At the HSE06 hybrid DFT level, Sc₅Sb₄Te in I4/m shows an energy of formation of -1.20 eV/atom. According to PET-MAD-S 1.6 (machine-learned potential), caesium hexafluoroaluminate in I4/mmm has an energy of formation of -3.37 eV/atom. According to MACE-MPA-0 (machine-learned potential), Hg₄SnS₅ in R3̄m has a lowest optical phonon at the zone centre (negative if imaginary) of -107.5 cm⁻¹. At the DFT-LDA level, CaCoNiSi2 in I-4m2 shows a lowest optical phonon at the zone centre (negative if imaginary) of 198.7 cm⁻¹.